Simulation summary

PBEsol run on Y3LuO6 [R3], +1.2% biaxial strain in the (0001) plane finished: calculated smallest direct gap = 4.114 eV
Stillinger-Weber (force field) run on CdZnSSe [P3m1], -2.4% uniaxial strain along [0001], other dimensions held (remark: without LO-TO splitting) finished: highest Γ-point phonon frequency = 433 cm^-1
PBE run on Au2ClBr [P3m1] (remark: doubtful) finished: average nearest-neighbor distance = 2.453 Å, unit-cell parameter a = 4.041 Å
PBEsol run on rock-salt ZrN [Fm3̄m] finished: DOS near EF (about ±0.2 eV) = 0.334 states/eV per atom, ⟨vF⟩ = 10.20 10⁵ m/s